DFT results

According to HSE06, a Si atom (bonded to 2 O at 1.64 to 1.66 Å, 1 N at 1.80 Å and 1 Si at 2.58 Å; 1.5 Å from the defect's centre; 2.6 Å into the amorphous SiO2 from the interface at the Si face (0001) of 4H-SiC) at an O vacancy (charge 0; 3.9 Å into the amorphous SiO2 from the interface at the Si face (0001) of 4H-SiC) in a stack of SiO2 (nitrided) on SiC (4H polytype, polar planes) (remark: one small model of the interface) has a ground-state intrinsic atomic orbital (IAO) charge on the silicon atom of 1.23 e.
At the HSE06 level, a Si atom (bonded to 3 O at 1.61 to 1.63 Å and 1 Si at 2.38 Å; 1.3 Å from the defect's centre; 2.3 Å into the amorphous SiO2 from the SiO2/HfO2 interface nearest the channel's upper face) at an O vacancy (charge 0; 2.1 Å into the amorphous SiO2 from the SiO2/HfO2 interface nearest the channel's upper face) in a stack of HfO2/SiO2/(001) Si heterostructure (remark: one small model of the interface) shows a ground-state intrinsic atomic orbital (IAO) charge on the silicon atom of 1.43 e.